{"compound": "Ga2AlN3", "space_group": "No. 156", "system": "P3m1 configuration, 33% heteroatomic pairs", "method": "PET-OMAD-S (machine-learned potential)", "mean atomic volume [A^3/atom]": 11}
{"compound": "TiGe", "space_group": "No. 194", "method": "PBE", "minimum optical phonon frequency ω_min at the Γ point (imaginary modes negative) [cm^-1]": 102.7}